{"formula": "BaLa₂O₂ (barium lanthanum oxide)", "sg": "P3̄m1", "xc": "r2SCAN", "density [g/cm³]": 6.16, "energy above competing phases [meV/atom]": 239, "cohesive energy [eV/atom]": 5.33, "states at Fermi level [per eV per atom]": 0.39}
{"formula": "NdZnSbO", "sg": "P4/nmm", "xc": "Boltzmann equation in r2SCAN", "share of the lattice thermal conductivity that is tunnelling between modes at 300 K by the Boltzmann equation in r2SCAN [%]": 4.00, "ratio of the best direction's lattice thermal conductivity to the worst's at 300 K by the Boltzmann equation in r2SCAN": 2.09, "lattice thermal conductivity in its worst direction at 300 K by the Boltzmann equation in r2SCAN [W/(m K)]": 1.98, "mean width of the phonons, as a share of their frequency, at 300 K by the Boltzmann equation in r2SCAN [%]": 2.50, "mean lattice thermal conductivity at 300 K by the Boltzmann equation in r2SCAN [W/(m K)]": 3.42, "mean lattice thermal conductivity in r2SCAN at 300 K in grains of 20 nm [W/(m K)]": 1.87}
{"formula": "ZnSnSbP", "sg": "Cc", "xc": "BSE on r2SCAN", "linear dichroism of the P K edge [Mb]": 0.34, "depth of the P K edge's first peak under the conduction band by the Bethe-Salpeter equation [eV]": -0.1}
{"formula": "Lu₂UO₆ (lutetium uranium oxide)", "sg": "P321", "case": "temperature: 900, bands: hse06, carriers: electrons, doping: 19", "xc": "strained cells' levels (r2SCAN, without spin-orbit coupling)", "electrons' deformation potential [eV]": 0.7}
{"formula": "HfVO₄ (hafnium vanadium oxide)", "sg": "P2/c", "xc": "HSE06, on the structure from r2SCAN+U", "electronic permittivity": 5.36}
{"formula": "La₂TeBr₂", "sg": "R3̄m", "xc": "r2SCAN+rVV10", "net magnetic moment [μB/atom]": 0.00}
{"formula": "CuHg₂AlS₄ (copper mercury aluminum sulfide)", "sg": "I4̄", "xc": "HSE06", "calculated least direct gap [eV]": 1.38}
{"formula": "2H-molybdenum(IV) sulfide", "sg": "P6₃/mmc", "xc": "PBEsol, with HSE06's band energies", "momentum relaxation time of holes [fs]": 130, "hole mobility along c, where the crystal is tetragonal, trigonal or hexagonal [cm²/(V s)]": 180, "hole mobility from full matrix elements, along the best axis [cm²/(V s)]": 360, "size of the Seebeck coefficient with 10¹⁸ holes per cm³, by that model [μV/K]": 410, "holes' density-of-states mass on HSE06's bands [mₑ]": 0.72, "electron mobility in the basal plane, where the crystal is tetragonal, trigonal or hexagonal [cm²/(V s)]": 300}